First-principles data

- Pd3FePt4 (P4/mmm): DFT (LDA) calculated VBM–CBM gap 0.00 eV
- GeSSe (Ima2), at the lattice parameters of SiSSe: DSH+SOC calculated VBM–CBM gap 2.93 eV